First-principles data

With PBEsol, we obtain for a tantalum interstitial defect in 3C-carborundum (No. 216) (q = +3) (remark: from a small supercell, whose images affect the defect strongly) a distance from Ta to C (the nearest C) of 1.88 Å, a distance from Ta to Si (the 2 nearest Si) of 2.25 Å, a distance from Ta to C (the 2nd to 5th nearest C) of 2.27 Å and a distance from Ta to Si (the 3rd to 4th nearest Si) of 2.47 Å.